Calculated properties

formula, system, functional, remark, result
amorphous SiO2 with 4.1 OH per nm², "etch step (*O)2SiF(OH) + HF(g) + HF(g) → (*O)2SiF2 + HF(g) + H2O(g) (HF replacing OH, with a second HF as the proton's relay), at a site where one Si atom starts bonded to F at 1.59, O at 1.59, O at 1.61, O at 1.63 Å, 1.45 nm² cell", RPBE//r2SCAN+rVV10, "not checked against measurements; one patch of a glass that a learned potential made; one site of one small amorphous model; the reference surface relaxed to a lower form; the surface is metastable, as it has a lower form", "total binding energy of the two co-adsorbed molecules before reaction (negative if bound) -0.37 eV; ΔE_rxn (separated reactants → separated products) -0.16 eV; energy of reaction from the isolated reactants to the adsorbed products, without desorption -0.31 eV; energy change on desorption of both gaseous products 0.15 eV"
CH₃/Si(111) at 1 ML coverage (one CH₃ on every topmost Si), "etch step (*Si)3Si(CH3) + HF(g) + HF(g) → (*Si)2SiF(CH3) + *SiH + HF(g) (HF breaking the Si-Si back bond, with a second HF as the proton's relay), periodic slab with a lateral area of 1.15 nm²", rev-vdW-DF2//r2SCAN+rVV10, not checked against measurements, total binding energy of the two coadsorbed reactants relative to the free molecules and surface (negative if bound) -0.46 eV; ΔE (separated reactants → separated products) 0.17 eV; overall reaction energy at the best site identified (reactants and products both separated) 0.05 eV; ΔE_rxn from isolated reactants to adsorbed products (before desorption) -0.12 eV